Calculated properties

Q: What does the study of doping limits (r2SCAN, against HSE06's band edges) give for GeSi in P-3m1, trigonal?
A: The p-type pinning energy relative to the VBM is -1.69 eV and the n-type Fermi-level pinning position below the conduction band edge is -0.63 eV.